{"formula": "cyclo[CH2CH2CH2CH2CH2] adsorbed on Si/Ti-terminated Ti5Si3(0001)", "xc": "RPBE//rev-vdW-DF2", "remark": "the same calculation in rev-vdW-DF2 missed its lab check; the program warned about an electronic state", "adsorption energy, with more negative values meaning stronger binding [eV]": 0.58, "formation energy referenced to gas-phase CH4 and H2 [eV]": 4.68}
{"formula": "MoH2Cp2 adsorbed on Mo/Si-terminated tetragonal MoSi2(110)", "xc": "optB88-vdW//rev-vdW-DF2", "remark": "the same calculation in rev-vdW-DF2 missed its lab check", "adsorption energy, with more negative values meaning stronger binding [eV]": -2.83, "formation energy E_f with respect to solid molybdenum and gaseous CH4 and H2 [eV]": 8.95}
{"formula": "Pt(MeCp)Me3 adsorbed on a free monolayer of WS2", "case": "coverage 0.72 per nm², intact", "xc": "r²SCAN+rVV10", "remark": "not checked against measurements", "E_ad (negative values indicate attraction to the surface) [eV]": -0.56}
{"formula": "Sn(NMe2)4 adsorbed on amorphous HfO2 with 6.7 F per nm²", "case": "coverage 0.84 per nm², intact", "xc": "r²SCAN+rVV10", "remark": "not checked against measurements; one small patch, and a learned potential made the glass; the surface is metastable, as it has a lower form", "E_ad (negative values indicate attraction to the surface) [eV]": -2.95}
{"formula": "CH3C(CH2)NH2 adsorbed on Al/Cu-terminated θ-CuAl2(101)", "xc": "RPBE//rev-vdW-DF2", "remark": "the same calculation in rev-vdW-DF2 missed its lab check", "adsorption energy, with more negative values meaning stronger binding [eV]": -0.23, "ΔE_f (vs. CH4(g), NH3(g), H2(g)) [eV]": 3.41}
{"formula": "CoCp2 adsorbed on fluorinated β-Ga2O3(010), with 2.9 terminal F and 8.7 bridging F per nm²", "case": "coverage 0.73 per nm², intact", "xc": "rev-vdW-DF2//r²SCAN+rVV10", "remark": "not checked against measurements; the surface is metastable, as it has a lower form; a bond of the surface opens", "E_ad (negative values indicate attraction to the surface) [eV]": -1.85}
{"formula": "adsorbed CH3 on the Ni-terminated δ-phase Ni2Si(100) slab (lattice parameters b < a < c) with a preadsorbed Si coverage of 13.4 nm⁻²", "case": "1.05 nm² cell", "xc": "RPBE//rev-vdW-DF2", "remark": "the same calculation in rev-vdW-DF2 missed its lab check on clean surfaces; the surface itself rearranges", "adsorption energy, with more negative values meaning stronger binding [eV]": -2.62, "adsorption energy difference from the bare surface (positive if weaker) [eV]": -0.99}
{"formula": "Ni(dmap)2 adsorbed on Ni/Si-terminated NiSi(111) precovered with 2.6 H per nm²", "case": "1.54 nm² cell, dmap: 1-dimethylamino-2-propoxide", "xc": "optB88-vdW//rev-vdW-DF2", "remark": "the same calculation in rev-vdW-DF2 missed its lab check on clean surfaces", "adsorption energy, with more negative values meaning stronger binding [eV]": -4.14}
{"formula": "H2O/Ru(0001) precovered with cod at a density of 1.3 nm⁻²", "case": "1.59 nm² cell, cod: 1,5-cyclooctadiene", "xc": "rev-vdW-DF2", "remark": "this method missed its lab check on clean surfaces", "adsorption energy, with more negative values meaning stronger binding [eV]": -0.51}
{"formula": "CoH(PF3)4 adsorbed on the mixed cobalt/silicon-terminated (100) face of CoSi already carrying 20.5 cobalt adatoms per square nanometer", "case": "1.56 nm² cell", "xc": "RPBE//rev-vdW-DF2", "remark": "the same calculation in rev-vdW-DF2 missed its lab check on clean surfaces; may include the slab's own magnetism; it may split as it lands", "adsorption energy, with more negative values meaning stronger binding [eV]": 0.92}
{"formula": "Zr(NEtMe)4 adsorbed on fluorinated bixbyite In2O3(111), with 3.4 bridging F per nm²", "case": "coverage 0.56 per nm², intact", "xc": "rev-vdW-DF2//r²SCAN+rVV10", "remark": "not checked against measurements; a bond of the surface opens", "E_ad (negative values indicate attraction to the surface) [eV]": -2.18}
{"formula": "ZrCl4 adsorbed on zinc-blende ZnS(110), with one H2S for each top Zn, a third of them split into SH and H", "case": "coverage 0.82 per nm², intact", "xc": "HSE06-D3//r²SCAN+rVV10", "remark": "not checked against measurements; at best metastable, as a reacted form is lower in r2SCAN+rVV10", "E_ad (negative values indicate attraction to the surface) [eV]": -1.15}